Computed values

| Compound | Symmetry | Theory | Result |
|---|---|---|---|
| Y3Au4Ge2Si2 | Immm | DFT (r2SCAN) | germanium 4p occupation number per atom 3.1; EF-referenced center of mass of the occupied Ge 4p partial DOS -3.29 eV; silicon 3p occupation number per atom 3.2; EF-referenced center of mass of the occupied Si 3p partial DOS -3.90 eV |
| VMn₂Zn | P4/mmm, tetragonal | DFT (r2SCAN) | vanadium 3d occupation number per atom 4.0; EF-referenced center of mass of the occupied V 3d partial DOS -2.05 eV; manganese 3d occupation number per atom 5.8; EF-referenced center of mass of the occupied Mn 3d partial DOS -2.66 eV; zinc 3d occupation number per atom 9.9; EF-referenced center of mass of the occupied Zn 3d partial DOS -7.39 eV |
| NiRh₃Pt₄ | I4/mmm, tetragonal | DFT (r2SCAN) | nickel 3d occupation number per atom 8.7; EF-referenced center of mass of the occupied Ni 3d partial DOS -2.11 eV; rhodium 4d occupation number per atom 8.2; EF-referenced center of mass of the occupied Rh 4d partial DOS -2.79 eV; platinum 5d occupation number per atom 8.9; EF-referenced center of mass of the occupied Pt 5d partial DOS -3.80 eV |
| Cu₈Au₂Ge | C2/m, monoclinic | DFT (r2SCAN) | copper 3d occupation number per atom 9.8; EF-referenced center of mass of the occupied Cu 3d partial DOS -2.87 eV; gold 5d occupation number per atom 9.7; EF-referenced center of mass of the occupied Au 5d partial DOS -5.02 eV; germanium 4s occupation number per atom 1.6; EF-referenced center of mass of the occupied Ge 4s partial DOS -8.83 eV |
| La₂AlSn₈ | P4/mmm, tetragonal | DFT (r2SCAN) | lanthanum 5d occupation number per atom 2.3; EF-referenced center of mass of the occupied La 5d partial DOS -2.82 eV; lanthanum 4f occupation number per atom 0.2; EF-referenced center of mass of the occupied La 4f partial DOS -1.22 eV; aluminum 3p occupation number per atom 2.0; EF-referenced center of mass of the occupied Al 3p partial DOS -5.08 eV |
| Li2Sc2Au2InAl | P-4m2 | DFT (r2SCAN) | indium 5p occupation number per atom 3.0; occupied In 5p band centre relative to the VBM -2.49 eV; aluminum 3p occupation number per atom 2.9; occupied Al 3p band centre relative to the VBM -2.60 eV |
| MgRh₂Ge₂ | I4/mmm, tetragonal | DFT (r2SCAN) | rhodium 4d occupation number per atom 8.5; EF-referenced center of mass of the occupied Rh 4d partial DOS -3.10 eV; germanium 4s occupation number per atom 1.4; EF-referenced center of mass of the occupied Ge 4s partial DOS -9.53 eV; germanium 4p occupation number per atom 3.0; EF-referenced center of mass of the occupied Ge 4p partial DOS -4.18 eV |
| LaIrCuGe2 | I-4m2 | DFT (r2SCAN) | lanthanum 5d occupation number per atom 2.2; EF-referenced center of mass of the occupied La 5d partial DOS -2.70 eV; lanthanum 4f occupation number per atom 0.2; EF-referenced center of mass of the occupied La 4f partial DOS -2.02 eV; iridium 5d occupation number per atom 8.1; EF-referenced center of mass of the occupied Ir 5d partial DOS -2.92 eV |
| C₂₈H₁₈Eu₂N₄O₁₆S₂ | P1̄, triclinic | r2SCAN+rVV10 | nitrogen 2p occupation number per atom 3.7; EF-referenced center of mass of the occupied N 2p partial DOS -5.22 eV; hydrogen 1s occupation number per atom 0.6; EF-referenced center of mass of the occupied H 1s partial DOS -6.56 eV; europium 5d occupation number per atom 1.1; EF-referenced center of mass of the occupied Eu 5d partial DOS -4.43 eV |
| Y₃Mg₃CuGaAl | P6̄, hexagonal | DFT (r2SCAN) | gallium 4p occupation number per atom 2.9; EF-referenced center of mass of the occupied Ga 4p partial DOS -1.51 eV; aluminum 3p occupation number per atom 2.9; EF-referenced center of mass of the occupied Al 3p partial DOS -1.49 eV |
| C4H12CuN2O6 | C2/c | r2SCAN+rVV10 | carbon 2p occupation number per atom 2.2; occupied C 2p band centre relative to the VBM -6.25 eV; oxygen 2p occupation number per atom 4.7; occupied O 2p band centre relative to the VBM -4.12 eV |
| SrCuCrTe₃ | Cmcm, orthorhombic | r2SCAN+rVV10 | copper 3d occupation number per atom 9.8; EF-referenced center of mass of the occupied Cu 3d partial DOS -2.60 eV; chromium 3d occupation number per atom 4.8; EF-referenced center of mass of the occupied Cr 3d partial DOS -2.31 eV; tellurium 5s occupation number per atom 1.8; EF-referenced center of mass of the occupied Te 5s partial DOS -11.37 eV |